First-principles data

At the r2SCAN level, CsRbInBr5 (Pmmm, No. 47) (remark: doubtful: the cell and its end members may not have kept one structure) shows a mixing energy relative to Cs2InBr5 and Rb2InBr5 in the P4/mmm structure of 0.175 meV atom⁻¹.